We ran hybrid DFT (HSE06) on K3Ba6Bi2SbO3 [C2/m] and found that its average distance between Bi and its 12 nearest neighbours is 3.809 angstrom and its average distance between Sb and its 12 nearest neighbours is 3.799 angstrom.